hexagonal Hf$_{3}$Nb$_{2}$Al$_{3}$ (space group P6$_{3}$/mcm)
functional: DFT-r2SCAN
magnetization M: 0.00 μB/atom

monoclinic Cu$_{2}$Ga$_{2}$SeS$_{3}$ (space group C2)
functional: DFT-r2SCAN
magnetization M: 0.00 μB/atom

orthorhombic lutetium molybdate (space group Pbcn)
functional: PBE0
magnetization M: 0.00 μB/atom

orthorhombic NaInSn$_{2}$ (space group P2$_{1}$2$_{1}$2$_{1}$)
functional: r²SCANh
magnetization M: 0.00 μB/atom

orthorhombic Mg$_{4}$Mo$_{3}$O$_{12}$ (space group Pnma)
functional: r²SCAN+U
magnetization M: 0.00 μB/atom

triclinic AgCd$_{15}$Be$_{8}$O$_{24}$ (space group P1)
functional: DFT-r2SCAN
remark: the magnetic order is undecided
magnetization M: 0.02 μB/atom

trigonal Sc$_{15}$In$_{32}$GaO$_{72}$ (space group P3)
functional: DFT-r2SCAN
magnetization M: 0.00 μB/atom

Ag2CdGeTe2Se2 (space group C2)
functional: DFT-r2SCAN
magnetization M: 0.00 μB/atom